rev-vdW-DF2 gives one Cu atom on substrate-free monolayer 1H-TaS2 with an isolated O_S point defect in the top S sublayer (relaxed adsorption geometry, approach from above) a shortest Cu-O distance of 2.20 Å.